Formula & Symmetry & Functional & Formation energy from the elements [eV/atom] \\
\hline
orthorhombic Pt2RhW & Pmmn & DFT (r2SCAN) & -0.30 \\
triclinic C22H4F10N4O2 & P-1 & r2SCAN+rVV10 & -0.44 \\
orthorhombic Ag6Y5La & Cmmm & DFT (r2SCAN) & -0.30 \\
Gd-211 (Gd211) & - & r2SCAN+U & -2.99 \\
tetragonal IrRhEuSi2 & I-4m2 & DFT (r2SCAN) & -1.06 \\
triclinic C19H13Cl2NO2S & P-1 & r2SCAN+rVV10 & -0.09 \\
monoclinic GaNi4Fe & C2/m & DFT (r2SCAN) & -0.15 \\
monoclinic Cu3RhNi4 & P2/c & DFT (r2SCAN) & 0.05 \\
triclinic PdAgBaF6 & P1 & DFT (r2SCAN) & -2.34 \\
trigonal ZnPt2CaSi2 & P-3m1 & DFT (r2SCAN) & -0.78 \\
tetragonal Sn2MgLa & I-42m & DFT (r2SCAN) & -0.63 \\
YbAg2 & Imma & DFT (r2SCAN) & -0.30 \\